Simulation summary

Formula  Symmetry  Functional  Result
tetragonal Ca2Zn3AlGe4  P-4m2, tetragonal  r²SCAN  number of electrons in occupied 3d states per Zn atom 9.9; occupied Zn 3d band centre relative to EF -8.13 eV; number of electrons in occupied 3p states per Al atom 2.2; occupied Al 3p band centre relative to EF -5.25 eV; number of electrons in occupied 4s states per Ge atom 1.6; occupied Ge 4s band centre relative to EF -8.96 eV
orthorhombic La3Mg2Au3Al  Amm2, orthorhombic  r²SCAN  number of electrons in occupied 5d states per La atom 2.4; occupied La 5d band centre relative to EF -2.15 eV; number of electrons in occupied 4f states per La atom 0.2; occupied La 4f band centre relative to EF -1.76 eV; number of electrons in occupied 5d states per Au atom 9.6; occupied Au 5d band centre relative to EF -5.13 eV